Compound & Space group & Case & Functional & Remark & Result \\
\hline
As2P5I3 & Cm & at a pressure of 2 GPa & LDA & doubtful & density of states within about 0.2 eV of the Fermi level 0.331 states/eV per atom \\
AuAg3In2 & P-6m2 & +2.4% biaxial strain in the (0001) plane & PBEsol+D3(BJ) & - & density of states within about 0.2 eV of the Fermi level 0.224 states/eV per atom \\
LaCuCoGe2 & I-4m2 & - & r²SCAN & - & density of states within about 0.2 eV of the Fermi level 0.396 states/eV per atom; spin polarisation near the Fermi level -21.16 %; largest spin moment on one atom 1.602 μB \\
body-centered cubic strontium & - & ε_biax = +1.6% in the (001) plane, all other strains zero & r²SCAN & - & density of states within about 0.2 eV of the Fermi level 1.290 states/eV per atom \\
Pb2CdFeO4 & Pmmm & - & PBE+U & - & density of states within about 0.2 eV of the Fermi level 0.086 states/eV per atom; spin polarisation near the Fermi level 32.26 %; largest spin moment on one atom 3.536 μB \\
ScIrSi3 & I4mm & cell parameters taken from LaIrSi3 & PBEsol & - & density of states within about 0.2 eV of the Fermi level 0.314 states/eV per atom; Drude plasma energy (mean over directions) 3.525 eV; Drude plasma energy (in the basal plane) 3.520 eV; Drude plasma energy (along c) 3.536 eV; resistivity times mean free path, ρλ (mean over directions) 22.28 10⁻¹⁶ Ω m²; resistivity times mean free path, ρλ (in the basal plane) 23.83 10⁻¹⁶ Ω m² \\
Gd2AuSb4 & P-4m2 & - & PBEsol & - & density of states within about 0.2 eV of the Fermi level 0.527 states/eV per atom; spin polarisation near the Fermi level -17.26 %; largest spin moment on one atom 6.752 μB \\
Fe2PI & P-6m2 & - & PBE & - & density of states within about 0.2 eV of the Fermi level 0.873 states/eV per atom; mean Fermi velocity 2.253 10⁵ m/s; spin polarisation near the Fermi level -44.37 %; largest spin moment on one atom 1.845 μB \\
HfZrSe2Te2 & Pm & +1% uniaxial strain along [010] & LDA & - & density of states within about 0.2 eV of the Fermi level 0.200 states/eV per atom \\
zirconium monosulfide & P4/nmm & (100) plane strained biaxially by -1% & PBEsol & - & density of states within about 0.2 eV of the Fermi level 0.582 states/eV per atom; mean Fermi velocity 5.834 10⁵ m/s; energy relative to the unstrained cell 2.040 meV/atom; mean in-plane stress, positive in tension -2.071 GPa \\
WC-type tantalum(IV) carbide & P-6m2 & - & PBE+SOC & - & density of states within about 0.2 eV of the Fermi level 0.797 states/eV per atom; mean Fermi velocity 3.714 10⁵ m/s \\
MoFe2Al & Fm-3m & - & PBEsol & not the ground state & density of states within about 0.2 eV of the Fermi level 0.899 states/eV per atom; mean Fermi velocity 1.890 10⁵ m/s; spin polarisation near the Fermi level 80.45 %; largest spin moment on one atom 0.447 μB \\